Computed values

Nb24Al8BC16F [P-6m2] (no spin) was studied in r2SCAN, where its V/N equals 13.1 Å^3/atom.
Within r2SCAN, Mn7ZnN2 [P4/mmm] is found to have a V/N of 12.2 Å^3/atom.
Within r2SCAN, Ti2SiC MAX phase is found to have a V/N of 12.9 Å^3/atom.
Within r2SCAN, Na3Mo2N5 [I41] is found to have a V/N of 15.5 Å^3/atom.
Within HSEsol, Tl24Zn7GeCl40 [I-4m2] is found to have a V/N of 27.6 Å^3/atom.
V32C15N [C2] (no spin) was studied in r2SCAN, where its V/N equals 10.8 Å^3/atom.
NaGdTiO4 [Pbcm] was studied in r²SCAN+U, where its V/N equals 12.7 Å^3/atom.
Within r2SCAN, Hf6Zr3N [P63/mcm] is found to have a V/N of 20.8 Å^3/atom.